Computed values

With r2SCAN on HSE06 geometries, we obtain for interstitial Co in α-Al2O3 (space group R-3c) (charge 0, spin 1/2, about C1 symmetry, nucleus: O with 4 Al at 1.82 to 2.22 Å and 1 Co at 1.97 Å, 1.97 Å from the atom with the most spin) (remark: this charge is never the stable one; in a test radical the isotropic part was over 25% off the all-electron value) an a$_{iso}$(¹⁷O) of -0.73 MHz and a ¹⁷O dipolar hyperfine coupling T (A∥ = a$_{iso}$ + 2T) of -5.03 MHz. Calculations on an In atom (bonded to 5 O; 3.42 Å from the defect) at an O vacancy (charge +2; the missing O was bonded to 3 In and 1 Zn; nearest metals Zn at 2.1 Å, In at 2.4 Å, In at 2.5 Å, In at 2.6 Å and In at 3.1 Å) in non-crystalline In-Zn oxide of metal composition In:Zn = 5:1 with r²SCAN (remark: not checked against measurements; a learned potential made the glass; without the cell's charged background, about 0.2 eV higher per unit of positive charge; with the core hole its sign may differ) yield an initial-state In 1s core-level binding energy shift relative to the In average in the defect-free film of -0.10 eV and an initial-state chemical shift of the In 1s XPS binding energy from the same atom's defect-free value of 0.09 eV. With HSE06 on r2SCAN geometries, we obtain for an H atom (neighbours Ga at 1.67 Å (which has 3 O), Zn at 1.73 Å (3 O); nearest O at 2.69 and 2.84 Å) at an O vacancy holding one H (charge -1; as H on metal; the missing O was bonded to 1 Ga and 3 Zn; nearest metals Ga at 1.8 Å, Zn at 1.9 Å, Zn at 2.5 Å, Zn at 2.9 Å and Zn at 3.3 Å) in amorphous indium gallium zinc oxide with an atomic ratio of In:Ga:Zn = 2:1:3 (remark: such values missed their lab check, which had only other elements; a learned potential made the glass; it may ionize in a larger cell; metals trap two of the electrons, and in HSE06 such forms are almost never as stable as charge +1) a nuclear quadrupole coupling constant C_Q of ²H of 0.062 MHz and an electric-field-gradient (EFG) asymmetry η of 0.48. Calculations on a defect pair of a sulfur-for-oxygen substitution and an yttrium-for-hafnium substitution in baddeleyite-type hafnium dioxide (charge 0, spin 1/2, on the O site with 3 Hf at a mean 2.08 Å, about C1 symmetry, nucleus: Y with 6 O at 2.16 to 2.32 Å and 1 S at 2.90 Å, part of the defect, 2.9 Å from the atom with the most spin) with r2SCAN on HSE06 geometries (remark: this charge is never the stable one) yield a Voronoi spin population of the atom of 0.020 electrons. Calculations on the recoil ejection of ZrF from the surface of monoclinic ZrO$_2$($\bar{1}$11), initially bare, with O replaced by 2 F at 0.8 per nm² (Zr at z$_{top}$ − 1.15 Å (z$_{top}$ = highest atom), ZrF kicked as one unit along the outward normal with its shared ligands, bonded to the surface via 5 Zr-O, 1 Zr-F and 1 F-Zr, A = 1.33 nm², T = 0 K) with r2SCAN molecular dynamics (remark: not checked against measurements) yield an est. post-escape outward K.E. of ZrF$_2$O (recoil energy 22.27 eV) of 0.64 eV, an est. post-escape outward K.E. of ZrF$_2$O (recoil energy 27.11 eV) of 2.99 eV and an est. post-escape outward K.E. of ZrF$_2$O (recoil energy 29.52 eV) of 4.15 eV. With LDA, we obtain for Sr-substituted polar orthorhombic Hf$_{0.5}$Zr$_{0.5}$O$_2$ with Sr on 3.12% of cation sites and 1.56% of the O sites vacant to compensate it (in-plane cell vectors of the polar phase's (111) plane scaled by +3% biaxial strain, own orientation of lowest energy, one special quasi-random Zr$_{16}$Hf$_{15}$SrO$_{63}$ cell) (remark: not checked against measurements) an energy difference from the polar Pca2_1 film, E − E$_{film}$(Pca2_1) of 0.0 meV per formula unit. Calculations on an O atom (bonded to 3 In and 1 Zn; 1.71 Å from the defect) at an O vacancy holding two H (charge +2; as one H on metal and a hydroxyl; the missing O was bonded to 4 In; nearest metals In at 1.9 Å, In at 2.4 Å, In at 2.5 Å, In at 2.9 Å and Zn at 3.5 Å) in amorphous In-Zn oxide (In:Zn = 2:1) with LAK on r2SCAN geometries (remark: such values missed their lab check; a learned potential made the glass; the sign means little, as η is near 1) yield a NQCC C_Q for ¹⁷O of -1.28 MHz. With r2SCAN on HSE06 geometries, we obtain for a nickel-for-tin substitution in rutile stannic oxide (charge -1, spin 3/2, about D2h symmetry, nucleus: O with 3 Sn at 2.06 to 2.07 Å, 4.65 Å from the atom with the most spin, mean of 2 alike) (remark: the ground state is unsure; in a test radical the isotropic part was over 25% off the all-electron value) an a$_{iso}$(¹⁷O) of -2.65 MHz and a ¹⁷O dipolar hyperfine coupling T (A∥ = a$_{iso}$ + 2T) of -0.59 MHz. Calculations on gaseous HfF3Cl (name: chlorotrifluorohafnium) with binary-encounter-Bethe (BEB) theory on G0W0 levels//ωB97X-D3(BJ) (remark: not checked against measurements) yield a total cross section for ionization by electron impact at 200 eV of 8.77 Å², a total cross section for ionization by electron impact at 500 eV of 5.56 Å² and a total cross section for ionization by electron impact at 1000 eV of 3.48 Å². Calculations on a Zn atom (bonded to 4 O; 3.82 Å from the defect) at interstitial H (charge -1; as H on metal; nearest metals Ga at 1.5 Å, Ga at 3.3 Å, Zn at 3.3 Å, Ga at 3.3 Å and Ga at 3.4 Å) in non-crystalline Ga-Zn oxide of metal composition Ga:Zn = 2:1 with r²SCAN (remark: such values missed their lab check; a learned potential made the glass; usually not the lowest form at this charge; includes a lasting rearrangement of the glass; the sign means little, as η is near 1) yield a QCC C_Q for Zn-67 of 9.3 MHz and an electric-field-gradient (EFG) asymmetry η of 0.91. With TASK, we obtain for a regular Ge-Ge bond plus F near the GeO$_2$-on-Ge(001) interface (depth in Ge = 1.1 Å, relative to interface 1) (remark: one site in one model; one charge is only metastable; the same calculation in HSE06 missed its lab check) a Fermi energy relative to the Ge VBM at which charge states 0 and -1 are equally stable of -0.12 eV. With RPBE ΔSCF on r2SCAN+rVV10 geometries, we obtain for a Si atom (bonded to 3 H and N) of intact adsorbed SiH3(NMe2) on (2×2)-O_fcc/Ir(111) at θ_O = 0.25 (surface coverage 0.98 nm⁻²) (remark: not checked against measurements; at best metastable, as a reacted form is lower) a core-level Si 2p3/2 binding-energy shift (relative to Si bonded to 3 H and N in gaseous SiH3(NMe2), after adding the adsorbate-free surface's work function) of -0.51 eV.